GGA-PBEsol run on adsorbate-free Al(111), band of the Mo-C stretch of C bonded to Mo and O (one mode per cell) at the reacting site after the step Mo(CO)6 → Mo(CO)5* + CO*, 1.1 nm² cell (remark: not checked against measurements; the product may have lower forms) finished: IR intensity per cell with the field normal to the surface = 0.5 km/mol
G0W0@ωB97X-D3(BJ)//ωB97X-D3(BJ) run on gaseous TaCl5(SMe2), name: pentachloro(dimethyl sulfide)tantalum (remark: not checked against measurements) finished: ionization energy of occupied level 13, counted from the highest, degenerate levels grouped = 16.4 eV, ionization energy of occupied level 14, counted from the highest, degenerate levels grouped = 20.8 eV, ionization energy of occupied level 15, counted from the highest, degenerate levels grouped = 23.7 eV, ionization energy of occupied level 16, counted from the highest, degenerate levels grouped = 24.4 eV, ionization energy of occupied level 17, counted from the highest, degenerate levels grouped = 25.0 eV, ionization energy of occupied level 18, counted from the highest, degenerate levels grouped = 26.3 eV
r²SCAN run on amorphous indium gallium zinc oxide with an atomic ratio of In:Ga:Zn = 1:1:4, O atom (bonded to 1 In, 1 Ga and 2 Zn; 2.93 Å from the defect) at interstitial H (charge +1; as a hydroxyl; nearest metals Zn at 2.3 Å, Ga at 2.4 Å, Zn at 2.5 Å, Ga at 2.6 Å and Zn at 3.1 Å) (remark: not checked against measurements; a learned potential made the glass; includes a lasting rearrangement of the glass; without the cell's charged background, about 0.2 eV higher per unit of positive charge; with the core hole its sign may differ) finished: O 1s XPS binding energy shift (initial-state approximation) referenced to the mean of all O sites in the defect-free film = 0.30 eV, initial-state oxygen 1s core-electron binding energy minus that of the same atom without the defect = 0.38 eV
PW6B95-D3(BJ)//ωB97X-D3(BJ) run on gas-phase formation of NbHI₄ and SiHCl₂I from NbI₅ and SiH₂Cl₂ via ligand exchange (remark: not checked against measurements) finished: 298 K reaction enthalpy = 16.1 kJ mol⁻¹
harmonic transition-state theory on RPBE//rev-vdW-DF2 run on H abstraction from Rh(acac)3* by the Rh(100) surface to form Rh(CH₃C(O)CHC(CH₂)O)(acac)2* and H*, acac: acetylacetonate (remark: the reactant is unbound in this method, so this means little) finished: log10 of the rate constant of the forward reaction in s⁻¹ at 200 °C = 9.0, log10 of the rate constant of the forward reaction in s⁻¹ at 300 °C = 9.7, log10 of the rate constant of the forward reaction in s⁻¹ at 400 °C = 10.2
G0W0@ωB97X-D3(BJ)//ωB97X-D3(BJ) run on gaseous SiCl(OMe)2, name: chlorodimethoxosilicon (remark: not checked against measurements) finished: ionization energy of occupied level 19, counted from the highest, degenerate levels grouped = 31.5 eV, ionization energy of occupied level 20, counted from the highest, degenerate levels grouped = 32.0 eV
r2SCAN+rVV10 run on bare β-Si3N4(0001), Mo atom (bonded to 6 C, and to Si of the surface) of intact adsorbed Mo(CO)6, coverage 0.67 per nm² (remark: the surface is metastable, as it has a lower form; at best metastable, as a reacted form is lower) finished: length of the shortest molybdenum–carbon bond = 1.98 Å, distance from Mo to its farthest bonded C neighbor = 2.22 Å, molybdenum–silicon bond distance to the surface = 2.56 Å, height z (z = 0 at the top heavy atom of the adsorbate-free surface) = 2.1 Å
r²SCAN run on Mo (Im-3m), free-standing 1.18 nm thick (111) film, 13 atomic layers, with 5.8 Cl atoms/nm² adsorbed in an ordered layer on the top face, 300 K, current along [10-1] (remark: not checked against measurements) finished: width-normalized ballistic conductance at ΔE_F = -0.2 eV = 6.53 G₀/nm, width-normalized ballistic conductance at ΔE_F = -0.1 eV = 6.09 G₀/nm, width-normalized ballistic conductance at ΔE_F = +0.1 eV = 6.65 G₀/nm, width-normalized ballistic conductance at ΔE_F = +0.2 eV = 5.16 G₀/nm
HSE run on monoclinic ZrO₂, tantalum–gallium defect pair (Ta_Zr–Ga_Zr), charge +1, spin 1/2, about C1 symmetry, nucleus: O with 3 Zr at 2.04 to 2.18 Å, 2.93 Å from the atom with the most spin (remark: a lower, rearranged state exists) finished: site-projected net spin of p character (PAW sphere) = 0.021 electrons
harmonic transition-state theory on RPBE//rev-vdW-DF2 run on the reaction HCOOH* → COOH* + H* on Ir(111) precovered with 2.5 Me-amd per nm², 1.61 nm² cell, Me-amd: N,N'-dimethylacetamidinate finished: log10 of the rate constant of the forward reaction in s⁻¹ at 200 °C = 1.8, log10 of the rate constant of the forward reaction in s⁻¹ at 300 °C = 3.4, log10 of the rate constant of the forward reaction in s⁻¹ at 400 °C = 4.6, log10 k_b (s⁻¹ per site, unit coverages) at 300 °C = 5.2
r2SCAN on HSE06 geometries run on alpha-quartz SiO₂, sulfur–gallium defect pair (S_O–Ga_Si), charge +2, spin 1/2, about C1 symmetry, nucleus: Ga with 4 O at 1.74 to 2.01 Å, part of the defect, 3.6 Å from the atom with the most spin finished: e²qQ/h for ⁶⁹Ga = 62.4 MHz, Voronoi spin population of the atom = 0.000 electrons
GGA-PBEsol run on β-Ga₂O₃(010) with no adsorbed species, band of the Mo-O stretch of O bonded to two Ga and Mo (mixed with the Ga-O stretch of O bonded to two Ga and Mo; skeletal bend at Ga bonded to five O; one mode per cell) at the reacting site after the step MoO2Cl2 → MoO2Cl* + Cl*, 1.4 nm² cell (remark: such values missed their lab check in r2SCAN+rVV10; other bonds also changed, which the equation doesn't show; the product may have lower forms) finished: harmonic frequency = 651 cm^-1
LAK on r2SCAN geometries run on amorphous In-Zn-O with In:Zn = 5:1, In atom (bonded to 5 O; 3.95 Å from the defect) at an O vacancy (charge +2; the missing O was bonded to 3 In; nearest metals In at 2.3 Å, In at 2.4 Å, In at 2.4 Å, In at 3.2 Å and In at 3.5 Å) (remark: such values missed their lab check, which had only other elements; a learned potential made the glass) finished: ¹¹⁵In quadrupolar coupling constant C_Q = -247 MHz
r2SCAN+rVV10//rev-vdW-DF2 run on the reaction AlH3(N(CH3)3)* → AlH2(N(CH3)3)* + H* on Al-terminated Al3Ti(110) precovered with 10.0 Cl per nm², 1.4 nm² cell (remark: the same calculation in rev-vdW-DF2 missed its lab check on clean surfaces' barriers; the layer has a lower arrangement that the search missed; the surface itself rearranges; the layer rearranges into a higher form than its reference, and a lower one may exist; may include a further rebuilding of the surface; any barrier to entering the layer is left out; no saddle, and the path may rise further) finished: top of the proposed energy profile, with the gas-phase reactant as the zero of energy = -0.61 eV
PBE0-D3(BJ)/SMD//B3LYP-D4 run on Si(CH₂OH)(OH)₂-OSiH₃ cluster (modelling a low-k film or a silane monolayer) undergoing Si-O bond cleavage by OH⁻ in water, 3 further explicit waters, etchant at 1 mol/L, associative path (remark: this method missed its lab check; the change with temperature is unreliable) finished: log10 of the per-bond transition state theory rate in s⁻¹ at 80 °C in 1 M etchant = 4.8
ωB97X-D3(BJ) run on HfI₄ + BCl₃ → HfClI₃ + BCl₂I ligand-exchange transition state in the gas phase, singlet path, step 1 of 2 finished: B-I internuclear distance for the bond formed in going from reactants to products = 2.71 Å, Mayer bond order of the B–I bond formed in the reaction = 0.37
harmonic transition-state theory on rev-vdW-DF2 run on surface reaction W(CH₃)(CH)_ads → W(CH₃)_ads + CH_ads over W(110) (remark: this method missed its lab check on barriers) finished: log10 of the rate constant of the forward reaction in s⁻¹ at 200 °C = 4.5, log10 of the rate constant of the forward reaction in s⁻¹ at 300 °C = 6.3, log10 of the rate constant of the forward reaction in s⁻¹ at 400 °C = 7.5, log10 k_b (s⁻¹ per site, unit coverages) at 300 °C = 6.1
DD-RSH-CAM run on magnesium zinc selenide MgZn₇Se₈ (F-43m, No. 216), substitutional niobium on the magnesium site (Nb_Mg), an ordered alloy finished: lowest thermodynamically stable charge state = 0.00 e
r²SCAN run on amorphous indium gallium zinc oxide with an atomic ratio of In:Ga:Zn = 2:1:3, Zn atom (bonded to 4 O; 2.47 Å from the defect) at an O vacancy (charge 0; the missing O was bonded to 2 In and 2 Zn; nearest metals In at 1.6 Å, Zn at 1.8 Å, In at 2.3 Å, Zn at 2.5 Å and Zn at 3.4 Å) (remark: not checked against measurements; a learned potential made the glass; with the core hole its sign may differ) finished: Zn 1s XPS binding energy shift (initial-state approximation) referenced to the mean of all Zn sites in the defect-free film = 0.31 eV, initial-state zinc 1s core-electron binding energy minus that of the same atom without the defect = 0.45 eV
r²SCAN run on W_Al substitutional defect in the Σ11(113)[1-10] STGB of AuCu3-type Al₃Sc, substituting on the most open Al site, one solute atom per 1.11 nm² (remark: not checked against measurements) finished: energy of the segregated solute minus that of the solute on a substitutional site in bulk Al₃Sc = -0.17 eV
ωB97X-D3(BJ) run on the transition state of the gas-phase ligand exchange AlH(CH3CH(CH3)O)(CH3) + SiH4 → AlH2(CH3CH(CH3)O) + SiH3CH3, singlet path finished: r(Al–C) for the bond being broken = 2.08 Å, bond order (Mayer) of the Al–C bond undergoing cleavage = 0.62, r(Si–H) for the bond being broken = 1.68 Å, bond order (Mayer) of the Si–H bond undergoing cleavage = 0.45, bond-forming Al···H distance = 1.67 Å, Mayer bond order of the forming Al-H bond = 0.45
rev-vdW-DF2 run on bare Re(0001) substrate, ordered monolayer of the thiol C8H18S (R-SH → RS* + ½ H2, R = octyl), 4.36 molecules per nm², 2 per cell (remark: this kind of calculation missed its lab check; such tilts were far too large) finished: average inclination of the tails to the substrate normal = 41.5 °
optB88-vdW//rev-vdW-DF2 run on loss of one H atom from adsorbed AlHF₂ to the Al/Ru-terminated RuAl(110) surface, leaving AlF₂* and H* (remark: this method puts whole depositions too far uphill) finished: reaction energy with each species adsorbed separately = 0.17 eV
r2SCAN+rVV10 run on LaF₃(0001), ligand transfer F* + AlCl2(CH3) → Cl* + AlFCl(CH3), which hands Cl to a top La atom (originally bonded to 9 F), 1.33 nm² cell finished: zero-point energy contribution to the adsorption energy prior to reaction = 0.05 eV